formula & symmetry & system & functional & remark & result \\
\hline
reaction AlH(Me-amd)* → Al(Me-amd)* + H* on Al/Cu-terminated η2-CuAl(001) (axes b < c < a) & - & Me-amd: N,N'-dimethylacetamidinate & rev-vdW-DF2 & this method puts whole depositions too far uphill & reaction energy relative to isolated adsorbed species, without coadsorbate interactions 0.70 eV \\
amorphous phase of In-Ga-Zn-O with 1:3:6 cation stoichiometry & - & O atom (bonded to 1 Ga and 3 Zn; 3.04 Å from the defect) at an O vacancy with one H 2.5 Å away (charge -1; as H on metal; the missing O was bonded to 1 Ga and 2 Zn; the metals nearest to the vacant site are Zn at 1.3 Å, Ga at 1.7 Å, Ga at 2.8 Å, Zn at 2.9 Å and Zn at 3.4 Å) & r²SCAN & such values missed their lab check; a learned potential made the glass; metals trap two of the electrons, and in HSE06 such forms are almost never as stable as charge +1; the sign means little, as η is near 1 & ¹⁷O NMR quadrupolar coupling parameter C_Q 2.93 MHz; electric field gradient asymmetry parameter 0.91 \\
IrSi & Pnma & iridium-site zinc, rich limits set by the pure elements or spontaneous vacancies, ignoring other compounds & optB86b-vdW on r²SCAN geometries & not checked against measurements & solution energy of Zn under Ir-rich conditions, relative to bulk Zn 0.84 eV; solution energy of Zn under Si-rich conditions, relative to bulk Zn -0.46 eV \\
gas-phase silylation reaction Mo(N(CH$_3$)$_2$)4 + Si$_2$H$_6$ → Mo(N(CH$_3$)$_2$)3(SiH$_3$) + SiH$_3$N(CH$_3$)$_2$ & - & - & transition-state theory with Eckart tunneling on ωB97M-V//ωB97X-D3(BJ) & not checked against measurements; needs a change of spin, so may be far slower; another path may be far faster & decadic logarithm of the infinite-pressure rate coefficient in cm³ s⁻¹ molecule⁻¹ for the singlet route at 100 °C -26.1; decadic logarithm of the infinite-pressure rate coefficient in cm³ s⁻¹ molecule⁻¹ for the singlet route at 200 °C -23.9; decadic logarithm of the infinite-pressure rate coefficient in cm³ s⁻¹ molecule⁻¹ for the singlet route at 300 °C -22.4; decadic logarithm of the infinite-pressure rate coefficient in cm³ s⁻¹ molecule⁻¹ for the singlet route at 400 °C -21.4 \\
a-InGaO (In:Ga = 1:2) & - & O atom (bonded to 3 In and 1 Ga; 3.81 Å from the defect) at an O vacancy holding one H (charge +1; as H on metal; the missing O was bonded to 1 In and 2 Ga; nearest metals Ga at 1.7 Å, In at 2.0 Å, Ga at 2.6 Å, Ga at 3.3 Å and In at 3.4 Å) & r²SCAN & not checked against measurements; a learned potential made the glass; without the cell's charged background, about 0.2 eV higher per unit of positive charge; with the core hole its sign may differ & O 1s BE shift (initial state only) vs. mean O BE of the defect-free film 0.74 eV; ΔE$_B$(O 1s, initial state) with respect to the same site in the defect-free cell 0.10 eV \\
wurtzite GaN & P6$_3$mc & nitrogen-site oxygen adjacent to a nitrogen vacancy, net spin 1 μB at charge +1 and 0 μB at charge 0 & DD-r²SCAN & such values missed their lab check & structural relaxation energy of the q = +1 state from the atomic positions of the q = 0 state 0.81 eV; Huang–Rhys factor in charge state +1, starting from the geometry of charge state 0 28; ħΩ (charge +1, +1/0 configuration coordinate) 25 meV; structural relaxation energy of the q = 0 state from the atomic positions of the q = +1 state 0.76 eV; Huang–Rhys factor in charge state 0, starting from the geometry of charge state +1 24; ħΩ (charge 0, +1/0 configuration coordinate) 27 meV \\
added fluorine atom in amorphous Hf$_{41}$Si$_{11}$N$_{48}$ & - & in one cell, at the highest saddle of the easiest endless path, with nearby atoms Hf 2.12, Hf 2.12, Hf 2.20, N 2.40 Å away & r²SCAN & a learned potential made the glass & Bader charge Q$_B$ of fluorine -0.80 e; approximate partial volume of F 10.0 Å3; largest shift in a host atom's position (one nitrogen atom) 0.97 Å \\
NbB$_2$ & P6/mmm & rhodium interstitial & PBEsol on r²SCAN geometries & not checked against measurements; it pushes an atom of B off its site & dissolution energy of Rh, referenced to bulk Rh 6.15 eV \\
Ru at the Σ3 (112)[1-10] symmetric tilt grain boundary in fcc Rh & - & substituting for Rh, 2.83 solute atoms per nm² & LAK + Landauer transport & the same calculation in r2SCAN missed its lab check on pure metals' clean boundaries; the solute hardly binds there; the solute's site lies off the boundary plane; may not be converged & increase in resistance-area product over the clean boundary 0.033 fΩ m²; RA 0.380 fΩ m²; mean electron reflectance 47.0 %; area-normalised Landauer conductance, G/A 1.235 ×10¹⁵ S/m² \\
a-InZnO (In:Zn = 1:1) & - & In atom (bonded to 5 O; 2.68 Å from the defect) at interstitial H (charge -1; as H on metal; nearest metals Zn at 1.6 Å, In at 2.0 Å, In at 2.7 Å, Zn at 2.7 Å and Zn at 2.8 Å) & r²SCAN & such values missed their lab check, which had only other elements; a learned potential made the glass; usually not the lowest form at this charge; includes a lasting rearrangement of the glass; the sign means little, as η is near 1 & indium-115 quadrupolar coupling C_Q -159 MHz; electric field gradient asymmetry parameter 0.98 \\
bare Cu(110) & - & ordered monolayer of the amine C18H39N (R-NH2 → RNH2*, R = octadecyl), 5.58 molecules per nm², 1 per cell & optB88-vdW on rev-vdW-DF2 geometries & this kind of calculation missed its lab check; such changes were mostly too negative; noisy by about 0.05 eV; a thicker slab binds a little more weakly & ΔΦ -2.74 eV \\
Pb adatom on free-standing single-layer hexagonal BN with a four-atom vacancy (one N plus its three nearest neighbours) and 6 O-substituted rim atoms & - & where it lands & r²SCAN+rVV10 & - & Bader effective charge of Pb, positive for electron loss 0.06 e; local magnetic moment on the Pb atom from Hirshfeld partitioning 1.72 Bohr magnetons; net spin moment 2 Bohr magnetons; nearest-neighbour Pb–O distance 2.94 Å \\
non-crystalline Ta$_2$O$_5$ & - & reaction Ta-O + HBr → Ta-Br + H-O of one molecule with one Ta-O bond, at one 1.93 Å bond picked as typical, with the attacked Ta bonded to 5 O, and the leaving O to 2 Ta at an angle of 135° to the bond, in the product & r²SCAN+rVV10 & a learned potential made the glass; other bonds change too; the molecule falls apart with next to no barrier; the attacked bond doesn't fully break & Bader charge on Ta at the site of attack 2.89 e; QTAIM charge of the leaving O atom -1.28 e; QTAIM charge of the molecule's Br atom -0.61 e; q$_{Bader}$(transferred H) 0.66 e \\
gaseous AlCl(NMe3) & - & name: chloro(trimethylamine)aluminium & binary-encounter-Bethe (BEB) theory on Hartree-Fock orbitals with an ωB97M-V threshold & this method missed its lab check & peak value of the total electron ionisation cross-section Q$_{ion}$ 16.9 Å² \\
periclase (MgO) & - & magnesium-site gallium adjacent to magnesium-site scandium, charge -1, spin 1/2, about C2v symmetry & r²SCAN on HSE06 geometries & - & net spin magnetization summed over all Ga sites 0.04 electrons; net spin magnetization summed over all Mg sites 0.11 electrons; net spin magnetization summed over all O sites 0.20 electrons; net spin magnetization summed over all Sc sites 0.65 electrons \\
Ge(110) covered by 1 ML F (one per top Ge atom) & - & etch step (*Ge)GeF3 + H(g) → *Ge• + GeHF3(g) (H• breaking the last Ge-Ge back bond; once the site has reacted with 2 F2), 1.36 nm² cell & HSE06-D3(BJ)//r²SCAN+rVV10 with a ωB97M-V cluster correction & r2SCAN+rVV10 missed its lab check on barriers; a barrierless path may exist; its electronic state is in doubt; semilocal DFT tends to lower or remove radicals' barriers & activation barrier relative to the adsorbed state 0.69 eV; transition state energy with respect to the separated reactants 0.71 eV \\
hydroxylated anatase TiO$_2$(001) at a terminal OH coverage of 4.7 nm⁻² & - & Cl atom (in ClHOTi; bonded to Ti) of the adsorbed product of the step (O)2TiCl2* + H2O → (O)2TiCl(OH)* + HCl (earlier: TiCl4 binds at O-H and loses Cl as HCl, then the grafted group loses Cl as HCl to another O-H), coverage 0.78 per nm² & HSE06 ΔSCF on r²SCAN+rVV10 geometries & its lab check passed, but had no case like this; the real surface's full reconstruction is left out; the product may have lower forms & Cl 2p3/2 binding energy (referenced to the vacuum level of the adsorbate-free surface, calibrated to one measured line) 204.29 eV \\
elementary step O$_3$* → O$_2$* + O* on CH$_2$CHCH$_2$-covered Ir(211) with 1.8 preadsorbed CH$_2$CHCH$_2$ per nm² & - & 1.09 nm² cell & r²SCAN+rVV10//rev-vdW-DF2 & not checked against measurements; a stray imaginary mode, so a lower structure may lie near; an adsorbed state may be short-lived; it may split as it lands & reaction energy relative to isolated adsorbed species, without coadsorbate interactions -2.95 eV \\
4H-SiC & P6$_3$mc & silicon-site boron adjacent to the fluorine interstitial, 4H polytype, charge -1, spin 1/2, on the quasi-cubic site of Si, about C1 symmetry, nucleus: Si with 4 C at 1.83 to 1.91 Å, 1.83 Å from the atom with the most spin & HSE06 & this charge is never the stable one & local spin population from Voronoi analysis 0.009 electrons; s contribution to the site's PAW-sphere spin magnetisation 0.003 electrons; local p-channel spin population (PAW-sphere projection) -0.003 electrons; integrated d spin density inside the atomic PAW sphere 0.005 electrons \\
free-standing (011) slab of polar orthorhombic (Pca21) ZrO$_2$ with 8 cation layers & - & polar axis c, with 1 × (O²⁻ added on the positive face and O²⁻ taken off on the negative face) per 38 Å² cell & r²SCAN on r²SCAN+rVV10 geometries & not checked against measurements; includes the effect of the field from its faces' net charge; the bare film is only metastable; it may have no barrier to the lower form; only metastable & total-energy difference from the pristine slab per charge pair introduced at the surfaces (negative = stabilizing) 0.044 eV \\
alpha-Al$_2$O$_3$ & R$\bar{3}$c & aluminum-site calcium adjacent to aluminum-site zirconium, charge +2, spin 1, about C1 symmetry, nucleus: Ca with 6 O at 2.06 to 2.37 Å, part of the defect, 4.08 Å from the atom with the most spin & DD-PBE0 on HSE06 geometries & the isotropic part lacks core polarization & a$_{iso}$ for calcium-43 -13.3 MHz; anisotropic ⁴³Ca hyperfine constant b (A∥ = a + 2b) -1.76 MHz \\
anatase TiO2 with 1 La for Ti and 1 P for Ti in 16 formula units & - & lowest arrangement found, stress-free, space group P1 & DD-PBE0 on r²SCAN+rVV10 geometries & not checked against measurements & calculated bandgap 3.6 eV \\
F-for-O substitution in amorphous In-Ga oxide with 3 In to every 1 Ga & - & at an O site originally bonded to Ga at 1.93 Å, Ga at 1.93 Å, In at 2.13 Å, Fermi level at the conduction band minimum, against ½F2 and ½O2 & HISS & a learned potential made the glass; not checked against measurements; one site in one model & E^f (q = +1) -0.94 eV \\
gaseous InMe3(PMe3) & - & name: trimethyl(trimethylphosphine)indium & G0W0@ωB97X-D3(BJ)//ωB97X-D3(BJ) & - & IE of occupied level 1, numbered from the top with degenerate levels merged 8.4 eV \\
zinc blende GaP & - & phosphorus-site oxygen adjacent to a gallium vacancy, charge 0, spin 1, about C3v symmetry, nucleus: Ga with 4 P at 2.34 to 2.37 Å, 2.34 Å from the atom with the most spin, mean of 3 alike & HSE06 & - & local spin population from Voronoi analysis 0.005 electrons; s contribution to the site's PAW-sphere spin magnetisation -0.003 electrons; local p-channel spin population (PAW-sphere projection) -0.003 electrons; integrated d spin density inside the atomic PAW sphere 0.007 electrons \\
α-Si$_3$N$_4$ & P31c & silicon-site tin, on the 6c site with 4 N neighbours at a mean 1.74 Å & DD-RSH-CAM & this charge state isn't settled & distance between Sn and its nearest neighbor N in the -4 charge state 2.09 Å; Δr(Sn) from the lattice site, q = -4 0.50 Å \\
fluorinated (110) surface of rutile GeO$_2$ bearing 5.6 terminal and 5.6 bridging F atoms per nm², following uptake of 1.9 HF molecules per nm² & - & 1.07 nm² cell & HSE06//r²SCAN+rVV10 & sensitive to the slab's thickness & E$_{VBM}$ − E$_{vac}$ for the upper half of the slab -11.02 eV; E$_{CBM}$ − E$_{vac}$ for the slab's top half -6.95 eV \\
SnF4(001) & - & reaction Sn(OCH3)* + F* + CH3OH(g) → Sn(OCH3)2* + HF(g) at a top Sn atom (originally bonded to 6 F), 1.65 nm² cell & HSE06-D3(BJ)//r²SCAN+rVV10 & not checked against measurements & ΔE$_{uptake}$ of the ligand 0.20 eV \\
second intermediate in the aqueous oxidation of the Si-Si bond of Si(OH)3-Si(SiH3)3 (a cluster model of silicon) by peracetic acid & - & 3 further explicit waters, etchant at 1 mol/L, multistep oxidation; at this point: adduct & B3LYP-D4/C-PCM & - & Si–Si(leaving group) distance 2.366 Å \\
a-InZnO (In:Zn = 1:3) & - & O atom (bonded to 1 In and 3 Zn; 2.98 Å from the defect) at an O vacancy (charge 0; the missing O was bonded to 2 In and 2 Zn; nearest metals Zn at 1.8 Å, In at 2.2 Å, In at 2.2 Å, Zn at 2.4 Å and Zn at 3.1 Å) & r²SCAN & not checked against measurements; a learned potential made the glass; it may ionize in a larger cell; with the core hole its sign may differ & O 1s BE shift (initial state only) vs. mean O BE of the defect-free film 0.26 eV; ΔE$_B$(O 1s, initial state) with respect to the same site in the defect-free cell -0.02 eV \\
HCl + Hf(OH)$_3$(NH$_2$) → NH$_3$ + HfCl(OH)$_3$ (in water) & - & undissociated molecules at 1 mol/L in pure water, no explicit solvent & LC-ωPBE-D3(BJ)/SMD//B3LYP-D4 & checked against only a few measurements & reaction Gibbs energy Δ$_r$G at 25 °C -112.1 kJ mol⁻¹ \\
ZrF$_3$ adsorbed on the ZrAl$_3$(110) surface, D0₂₃ structure, Al-terminated & - & - & detailed balance with unit sticking on RPBE//rev-vdW-DF2 & the same calculation in rev-vdW-DF2 missed its lab check on binding energies & log10 of the desorption rate constant in s⁻¹ at 200 °C -1.9; log10 of the desorption rate constant in s⁻¹ at 300 °C 1.5; log10 of the desorption rate constant in s⁻¹ at 400 °C 3.9 \\